crystal, system, theory, remark, quadrupole coupling C_Q of ¹⁷O [MHz], field-gradient asymmetry η
amorphous phase of InGaZnO₄ (3 K/ps quench), "O atom (bonded to 2 In, 1 Ga and 1 Zn at 1.85 to 2.52 Å), sample 8, generated by quenching, no defect introduced", DFT-r2SCAN, such values missed their lab check; a learned potential made the glass, 3.21, 0.33